Computed values

According to PBE, cubic O4 Si1 Ti1 (space group No. 216) (remark: doubtful) has a directionally averaged hole effective mass (harmonic mean) of 1.661 m0.